{"formula": "ferroelectric orthorhombic (Pca2_1) Hf0.5Zr0.5O2(001) sandwiched between RuAl(110) electrodes under short-circuit conditions", "case": "8 ML (cation planes), ordered, CsCl-type RuAl strained in-plane to the film, sharp interfaces, single domain, cubic-fluorite reference for P, 1/2 extra O per terminal cation at the top interface, P away from the top interface", "xc": "LDA on r2SCAN+rVV10 geometries", "remark": "not checked against measurements", "shift of the top interface's electron barrier from the stoichiometric interface's [eV]": 0.02}
{"formula": "reaction Mo(C2H5)Cp2Cl* → Mo(C2H4)Cp2Cl* + H* on Mo(110)", "xc": "harmonic transition-state theory on rev-vdW-DF2", "remark": "this method missed its lab check on barriers; an adsorbate's ring lies on the surface, and has nearly left its metal; the barrier may be far too high, as the path may not begin at the reactant's lowest pose", "log10 of the forward rate constant in s⁻¹ (200 °C)": 9.4, "log10 of the forward rate constant in s⁻¹ (300 °C)": 10.0, "log10 of the forward rate constant in s⁻¹ (400 °C)": 10.5, "log10 of the backward rate constant in s⁻¹ (300 °C, per site at unit coverages)": -0.9}
{"formula": "bare CoSi2(111), ending in a Si-Co-Si trilayer", "case": "ordered monolayer of the carboxylic acid C13H26O2 (R-COOH → RCOO* + ½ H2, R = dodecyl), 3.28 molecules/nm², 2 per cell", "xc": "r2SCAN+rVV10 on rev-vdW-DF2 geometries", "remark": "this kind of calculation missed its lab check; such changes were mostly too negative", "change in work function on coating [eV]": -2.49}
{"formula": "C-doped Pca2₁ HfO2 with C substituting on 1.56% of the anion sublattice and compensating O vacancies on 1.56% of O sites", "case": "polarization flipped uniformly in a stress-free Hf32CO62 cell, polar layers and nonpolar spacers trading roles", "xc": "r2SCAN+rVV10", "remark": "not checked against measurements; another path to the same state is lower", "switching barrier [meV per formula unit]": 94.4}
{"formula": "HfN", "sg": "Fm-3m", "case": "free-standing 2.93 nm thick (100) film, 13 atomic layers, 300 K, current along [001]", "xc": "RPBE on rescaled r2SCAN geometries", "remark": "not checked against measurements", "ballistic conductance per width [G₀/nm]": 35.0, "ballistic conductance per cross-sectional area [×10¹⁵ S/m²]": 0.916, "ratio to the bulk's ballistic conductance per area": 0.879, "ratio to the bulk's conductivity (at the same constant relaxation time)": 0.792}
{"formula": "TaN", "sg": "P-6m2", "case": "interstitial S (S_i) diffusion, in its stable configuration S displaces N and occupies its site, at the highest-energy transition state for 3D diffusion, S coordinated by 3 Ta and 6 N", "xc": "DFT (r2SCAN)", "vibrational energy ħω of S in the fixed host (lower of two modes across the path) [meV]": 89, "vibrational energy ħω of S in the fixed host (higher of two modes across the path) [meV]": 89}
{"formula": "zircon-type ZrSiO4", "case": "Si monovacancy, N↑ − N↓ equivalent to 1 μB at q = -1 and 0 μB at q = -2, higher-lying local minimum at q = -1", "xc": "HISS", "remark": "one charge is never the lowest (negative U); such barriers missed their lab check, and real ones can be far lower", "classical capture barrier from the configuration-coordinate curves (electron capture at charge -1) [eV]": 1.35, "Marcus capture barrier (electron capture at charge -1) [eV]": 0.48, "Marcus capture barrier (hole capture at charge -2) [eV]": 0.36}
{"formula": "atomic nitrogen incorporated interstitially in tetragonal WSi2 just below its Si-terminated (112) facet", "case": "N coverage 9.7 atoms/nm² (8 per cell), most weakly bound atom at its most stable subsurface site within 2.15 Å of the surface, the rest staying adsorbed", "xc": "rev-vdW-DF2", "remark": "the layer reconstructs the surface, and other reconstructions may be lower", "vibrational frequency of N in the fixed host (lowest of three modes) [cm⁻¹]": 428, "vibrational frequency of N in the fixed host (middle of three modes) [cm⁻¹]": 531, "vibrational frequency of N in the fixed host (highest of three modes) [cm⁻¹]": 693}
{"formula": "Ir", "sg": "Fm-3m", "case": "free-standing 3.11 nm thick (111) film, 14 atomic layers, with 7.8 N atoms/nm² adsorbed in an ordered layer on the top face", "xc": "PBEsol on rescaled r2SCAN geometries", "remark": "this method missed its lab check on elements' work functions", "work function (mean of the top and bottom faces) [eV]": 5.90}
{"formula": "diamond (C)", "case": "Be on a lattice site next to Ge on a lattice site, charge -1, spin 1/2, about C3v symmetry, nucleus: C with 4 C at 1.52 to 1.56 Å, 2.67 Å from the atom with the most spin, mean of 3 alike", "xc": "PBEsol on HSE06 geometries", "isotropic ¹³C hyperfine coupling a [MHz]": 8.39, "axial ¹³C hyperfine coupling b (A∥ = a + 2b) [MHz]": 1.80, "net spin on the atom (in its Voronoi cell) [electrons]": 0.014}
{"formula": "gaseous Ga(allyl)3", "case": "name: tris(allyl)gallium", "xc": "binary-encounter-Bethe (BEB) theory on G0W0 levels//ωB97X-D3(BJ)", "remark": "not checked against measurements", "electron energy at the peak of the ionization cross section [eV]": 71}
{"formula": "clean W(110)", "case": "Cl atom (bonded to 3 W of the surface) of reacted SiCl2 (split into ClSi (on W) and Cl (on W)), adsorbed at an areal density of 0.88/nm²", "xc": "PBEsol ΔSCF on r2SCAN+rVV10 geometries", "remark": "not checked against measurements; other products may be lower", "core-level Cl 2p3/2 binding-energy shift (relative to Cl bonded to Si in gaseous SiCl2, after adding the adsorbate-free surface's work function) [eV]": -1.57}
{"formula": "F substituting for S in freestanding pentagonal-structured monolayer PdS2", "xc": "dielectric-dependent range-separated hybrid r2SCAN", "remark": "such values missed their lab check", "transition level above valence band (+1/0) [eV]": -0.14, "transition level below conduction band (+1/0) [eV]": 2.89, "transition level relative to the vacuum level (+1/0) [eV]": -6.66, "transition level above valence band (0/-1) [eV]": 2.07, "transition level below conduction band (0/-1) [eV]": 0.69, "transition level relative to the vacuum level (0/-1) [eV]": -4.46}
{"formula": "CO2 on clean Al(111)", "case": "intact molecule, surface coverage 0.91 nm^-2", "xc": "r2SCAN+rVV10", "remark": "at best metastable, as a reacted form is lower in r2SCAN+rVV10", "work function change on adsorption [eV]": 0.29}
{"formula": "MgO", "sg": "Fm-3m", "case": "Ti on Mg's site next to a vacancy of Mg, in its lowest form at each charge", "xc": "DFT (r2SCAN)", "remark": "not checked against measurements", "relaxation volume (charge -2, Fermi level at the valence band top) [Å³]": 7.6, "relaxation volume (charge -2, Fermi level at the conduction band bottom) [Å³]": -12.0}
{"formula": "•N≡Al3 dangling bond with an added F, near the interface of Al2O3 on Al0.25Ga0.75N(0001)", "case": "depth 1.3 Å in the Al0.25Ga0.75N, N-polar (000-1) face against Al2O3, interface 2", "xc": "hybrid DFT (HSE06)", "remark": "one site in one model; the site was built around H, so may be tight; a lower structure may be missing; not checked against measurements", "binding energy (positive if bound) relative to interstitial F 5.1 Å into the Al0.25Ga0.75N (Fermi level at the VBM of Al0.25Ga0.75N) [eV]": 2.89}
{"formula": "perovskite BaZrO3:Ta,N (1 Ta_Zr + 1 N_O per 8 f.u.)", "case": "lowest-energy config. found, stress = 0, SG P4, pseudocubic a ≤ b ≤ c", "xc": "DFT-LDA", "remark": "the same calculation in PBEsol on the r2SCAN+rVV10 structure missed its lab check", "optical permittivity along a": 5.06, "optical permittivity along b": 5.06, "optical permittivity along c": 5.29}
{"formula": "Ga2O3 in the amorphous phase", "case": "O atom (bonded to 3 Ga; 2.79 Å from the defect) (the lower in shift of 2 such) at an O vacancy holding one H (charge +1; as H on metal; the missing O was bonded to 3 Ga; nearest metals Ga at 1.9 Å, Ga at 2.2 Å, Ga at 2.2 Å, Ga at 3.2 Å and Ga at 3.4 Å)", "xc": "DFT (r2SCAN)", "remark": "not checked against measurements; a learned potential made the glass; without the cell's charged background, about 0.2 eV higher per unit of positive charge; with the core hole its sign may differ", "initial-state O 1s binding-energy shift (relative to its element's mean in the defect-free film) [eV]": 0.33, "initial-state O 1s binding-energy shift (relative to the same atom without the defect) [eV]": -0.06}
{"formula": "a-InGaZnO (In:Ga:Zn = 2:2:1) with one O atom replaced by F", "case": "for E_F at the conduction band minimum and ½F2 and ½O2 reservoirs, at the oxygen site formerly bound to indium at 2.05, 2.07 and 2.14 Å", "xc": "HISS", "remark": "a learned potential made the glass; not checked against measurements; one site in one model", "formation energy (charge +1) [eV]": -0.94}
{"formula": "AlH(CH3)2* → Al(CH3)2* + H* on the Al-terminated Al3Ti(110) surface with 3.6 CH3CH(CH3)O/nm² preadsorbed", "case": "simulation cell of 1.4 nm² in the surface plane", "xc": "harmonic transition-state theory on RPBE//rev-vdW-DF2", "remark": "the layer rearranges into a higher form than its reference, and a lower one may exist; an adsorbed state may be short-lived; the barrier may be too low, as DFT didn't follow the whole path", "log10 of the backward rate constant in s⁻¹ (300 °C, per site at unit coverages)": 0.7}
{"formula": "α-cristobalite SiO2(101) with a single-silanol density of 4.9 nm⁻²", "case": "reaction O-Sn(iPr)(NMe2)2* + H2O → O-Sn(iPr)(NMe2)(OH)* + HNMe2 (co-reactant's ligand exchange; following O-H* + Sn(iPr)(NMe2)3 → O-Sn(iPr)(NMe2)2* + HNMe2; the grafted Sn is bonded to one O of the surface), periodic cell with a 1.63 nm² cross section", "xc": "transition-state theory on rev-vdW-DF2//r2SCAN+rVV10", "remark": "r2SCAN+rVV10 missed its lab check on barriers; the products lie above the transition state", "log10 of the rate constant of crossing the barrier in s⁻¹ (from the adsorbed state, 100 °C)": 11.3, "log10 of the rate constant of crossing the barrier in s⁻¹ (from the adsorbed state, 200 °C)": 11.5, "log10 of the rate constant of crossing the barrier in s⁻¹ (from the adsorbed state, 300 °C)": 11.6, "log10 of the rate constant of crossing the barrier in s⁻¹ (from the adsorbed state, 400 °C)": 11.7}
{"formula": "Al/Sc-terminated Al3Sc(111) with one Al atom 4.9 Å below the surface replaced by Rh", "xc": "rev-vdW-DF2", "height of Rh above the clean surface's top atoms [Å]": -4.93, "displacement of Rh from the lattice site [Å]": 0.04, "distance from Rh to the nearest Al [Å]": 2.76, "distance from Rh to the nearest Sc [Å]": 2.94, "Bader charge of Rh [e]": -2.11, "largest displacement of a host atom [Å]": 0.16}
{"formula": "gas-phase dissociation GaMe2(hmds) → GaMe2 + hmds", "case": "hmds: bis(trimethylsilyl)amido", "xc": "r2SCAN-D4//ωB97X-D3(BJ)", "remark": "not checked against measurements", "bond dissociation energy at 0 K [eV]": 3.89}
{"formula": "bare a-InGaZnO4 surface", "case": "one impact of a neutral 25 eV Ar atom, perpendicular incidence, impact site 0.1 Å from the centre of the largest hollow among the top atoms, path missing O (1.8 Å below the top) by 1.13 Å and Zn (2.4 Å below the top) by 1.83 Å, slab temperature 0 K, depth origin at the host's highest atom, increasing downward", "xc": "r2SCAN molecular dynamics", "remark": "the total energy wasn't well conserved; one trajectory, not a mean; a learned potential made the glass", "gain in potential energy (at 1.2 fs) [eV]": -0.02, "gain in potential energy (at 7.1 fs) [eV]": 0.13, "gain in potential energy (at 13.1 fs) [eV]": 1.31, "gain in potential energy (at 19.4 fs) [eV]": 4.80, "gain in potential energy (at 26.6 fs) [eV]": 5.10, "gain in potential energy (at 34.2 fs) [eV]": 5.81}
{"formula": "isolated Co adatom on Cu(111) covered with 0.25 ML of O", "xc": "r2SCAN+rVV10", "remark": "the adatom is metastable, as it's lower once it enters or rearranges the surface; the added element's arrangement is assumed", "distance to the nearest O atom (at its lowest site) [Å]": 1.80, "height above the clean surface's outermost atom (at its lowest site) [Å]": 0.63, "Bader charge (at its lowest site) [e]": 0.85, "magnitude of its Hirshfeld spin moment (at its lowest site) [μB]": 2.01}
{"formula": "Ga3≡N• dangling bond near the SiO2/polar Al0.25Ga0.75N interfaces", "case": "0.9 Å into the Al0.25Ga0.75N from interface 2, the N face, (000-1), of Al0.25Ga0.75N against SiO2, total charge 0, reaction: N-H → bare N + H on a nearby anion", "xc": "RPBE", "remark": "one path at one site in one model; not checked against measurements", "forward barrier [eV]": 1.02, "reverse barrier [eV]": 0.29, "reaction energy (final less initial state) [eV]": 0.73}
{"formula": "free-standing (111) slab of polar orthorhombic (Pca21) Hf0.5Zr0.5O2 with 10 cation layers", "case": "P along c, Hf and Zr ordered on alternate planes, F⁻ adsorption on the positive side and F-for-O substitution on the negative side, 1 of each per 45 Å²", "xc": "r2SCAN+rVV10", "remark": "not checked against measurements", "polar displacement in the film's middle as a share of the bulk's (along the bulk's direction) [%]": 104, "polar displacement of the cations relative to the anions in the film's middle (in-plane magnitude) [Å]": 0.242, "polar displacement of the cations relative to the anions in the film's middle (toward the positive face) [Å]": 0.177}
{"formula": "Si(111) with a single hydrogen atom chemisorbed on each first-layer silicon atom", "case": "etch step (*Si)3Si(OCH3) + H2O(g) → (*Si)2Si(OCH3)(OH) + *SiH (H2O breaking the Si-Si back bond), periodic slab with a lateral area of 1.15 nm²", "xc": "transition-state theory on RPBE//r2SCAN+rVV10", "remark": "r2SCAN+rVV10 missed its lab check on barriers", "log10 of the rate of crossing the barrier in s⁻¹ (from the gas at 1 Torr, per free site, 25 °C)": -32.4, "log10 of the rate of crossing the barrier in s⁻¹ (from the gas at 1 Torr, per free site, 250 °C)": -17.4, "log10 of the rate of crossing the barrier in s⁻¹ (from the gas at 1 Torr, per free site, 600 °C)": -9.3}
{"formula": "gas-phase reaction VCl4 + H2O2 → V(OOH)Cl3 + HCl", "xc": "ωB97M-V//ωB97X-D3(BJ)", "Eckart tunneling factor at the highest transition state (100 °C)": 1.6, "Eckart tunneling factor at the highest transition state (200 °C)": 1.3, "Eckart tunneling factor at the highest transition state (300 °C)": 1.2, "Eckart tunneling factor at the highest transition state (400 °C)": 1.2}
{"formula": "H in place of one Nb atom in the top plane of the Nb(110) surface", "case": "H sits at the side of the vacancy, whose formation is included", "xc": "RPBE on rescaled rev-vdW-DF2 geometries", "remark": "the same calculation in rev-vdW-DF2 missed its lab check on pure metals; metastable, as the impurity lies lower away from the site", "substitution energy (H taken from gaseous ½ H2, Nb returned to solid Nb) [eV]": 0.63, "segregation energy (from the like site 4.6 Å deep, negative if this site is favored) [eV]": -1.41}
{"formula": "ZnO", "case": "Ag substitutional on Zn next to H at an interstitial site, charge +1, spin 1/2, about Cs symmetry, nucleus: O with 4 Zn at 1.96 to 2.04 Å, 3.09 Å from the atom with the most spin", "xc": "DD-PBE0 on HSE06 geometries", "remark": "sensitive to the k-mesh", "isotropic ¹⁷O hyperfine coupling a [MHz]": -8.76, "axial ¹⁷O hyperfine coupling b (A∥ = a + 2b) [MHz]": -2.19, "quadrupole coupling eQVzz/h of ¹⁷O [MHz]": 0.39, "net spin on the atom (in its Voronoi cell) [electrons]": 0.013}
{"formula": "hexagonal La2O3", "sg": "P-3m1", "case": "Si on La's site next to interstitial H, charge +1, spin 1/2, about C1 symmetry, nucleus: La with 7 O at 2.32 to 2.86 Å, 3.79 Å from the atom with the most spin", "xc": "PBEsol on HSE06 geometries", "remark": "this charge is never the stable one; probably depends on the cell's size", "net spin on the atom (in its Voronoi cell) [electrons]": 0.114}